Compound	Symmetry	System	Theory	Result
L21 GaNi2Ti	-	-	PBEsol	mean density of states in a window of roughly ±0.2 eV centred on E_F 0.830 states/eV per atom; average electron speed at the Fermi level 2.852 10⁵ m/s; polycrystalline shear modulus in the Voigt-Reuss-Hill approximation 58.68 GPa; Young's modulus (Voigt–Reuss–Hill average) 159.3 GPa; c11 219.1 GPa; c12 169.5 GPa
Mo3S5Se3Ti	P3m1	in the TiSn3S5Se3 lattice	HSE06	mean density of states in a window of roughly ±0.4 eV centred on E_F 0.376 states/eV per atom; spin polarization around the Fermi energy 43.26 %; maximum site-projected spin moment 1.935 μ_B
AgCuGeS2Te	Cm	(010) plane strained biaxially by +3%	r2SCAN	maximum distance from Ge to its first-shell neighbors 2.266 Å; ε_zz (z normal to the (010) plane) -2.112 %
ordered Mg0.25Cd0.25Hg0.5S	Cm	-	HISS	calculated VBM–CBM gap 1.9 eV